First-principles data

According to r2SCAN+D3(BJ), the Cu_Sn defect in SnZrNb₂S₈ in P3m1 (1 out of 4) has a substitution energy of 2.2 eV. According to optB88-vdW, the neutral Vac_S defect (next to 1 Al, 2 Cd and 1 Cu) in CuCdAlS₃ in Cm (vs. pure elements, 36 atoms/cell) (remark: doubtful: it includes the strain energy of another functional's geometry) has an energy of formation of 2.5 eV. At the optB88-vdW level, W₂MoVS₈ in Imm2 (remark: doubtful) shows a density of states N(E) averaged over approximately E_F ± 0.4 eV of 0.288 states/eV per atom. At the r2SCAN level, the (11-20) TaNb₂VC₂ surface in P3m1 (film 6.1 angstroms in thickness) shows an average distance from each atom to its closest neighbor of 2.060 Å, a film thickness (nucleus to nucleus) of 4.560 Å and a closest atom–atom distance of 1.923 Å.